* HfO4Zr (Pc), yttrium-tungsten pair (Y_Hf–W_Hf), ordered alloy, ground-state structure in each charge state: HSE (remark: the supercell may bias an open shell's anisotropy; it may have changed its form; not checked against measurements) CTL (+1/0) referenced to the valence band edge, +2% in-plane biaxial strain on (001) 3.430 eV